First-principles data

GGA-PBEsol predicts that cubic silver oxide (Pn-3m) has an elastic stiffness coefficient c11 of 89.37 GPa, an elastic stiffness coefficient c12 of 87.19 GPa and an elastic stiffness coefficient c44 of -2.05 GPa.

revPBE gives TiTaC2 (R-3m) (on the lattice of HfTaC2) an electronic DOS in a window of about ±0.2 eV centered on the Fermi energy of 0.344 states/eV per atom and a Fermi-surface average of v_F of 6.051 10⁵ m/s.

GGA-PBEsol gives Ga3V3N8 (P-6) ((0001)-plane biaxial strain: -1%) a strain perpendicular to the (0001) plane of 0.767 %.

MACE-MPA-0 (machine-learned potential) gives SnPbO3 (Pm-3m) a ΔE_f of -0.79 eV atom⁻¹.